DFT results

Crystal & Symmetry & Functional & Result \\
\hline
HgCu₂Br₂I₂ & P1 & DFT-HSE06 & enthalpy of formation -0.53 eV/atom \\
TiScP₂ & R3̄m & DFT (LDA) & N(E) within ~0.2 eV of E_F 0.529 states/eV per atom; Fermi velocity averaged over the Fermi surface 4.207 10⁵ m/s \\
MgCdHg2S4 & P3m1 & DFT-PBEsol & bulk modulus B_0 59 GPa \\
InCoNiSc & F4̄3m & DFT-r2SCAN & wavenumber of the lowest-lying optical phonon at the Brillouin zone centre (negative if imaginary) 159.4 cm⁻¹ \\